First-principles data

PET-MAD-S 1.6 (machine-learned potential) predicts that Cu$_{3}$S$_{2}$Se [P3m1, trigonal] has an elastic constant C44 of 19.00 GPa. SevenNet-l3i5 (machine-learned potential) predicts that Y$_{2}$Sc$_{2}$GaN$_{5}$ [R3m, rhombohedral] has a volume of 12.5 Å³ per atom. PBEsol gives BaAg$_{2}$TiSe$_{4}$ [I222, orthorhombic] (+1% biaxial strain in the (001) plane) a volume of 26.2 Å³ per atom. PBE predicts that TiSi [Cmmm, orthorhombic] (+2% biaxial strain in the (001) plane) has a lowest optical phonon at the zone centre (negative if imaginary) of 125.8 cm⁻¹.